LaAg$_5$F$_8$ in I-4m2, tetragonal | HSE06 (remark: doubtful: it includes the strain energy of another functional's geometry) | enthalpy of formation: -2.00 eV per atom
Ba$_5$Nb$_4$O$_{15}$ in P-3m1, trigonal | r2SCAN | enthalpy of formation: -3.27 eV per atom
ScGeTe$_4$ in Cmc2$_1$, orthorhombic, atomically thin sheet, 1-layer slab | r²SCAN+rVV10 | enthalpy of formation: -0.48 eV per atom
BaSr2S3 in C2/c | r2SCAN | enthalpy of formation: -2.46 eV per atom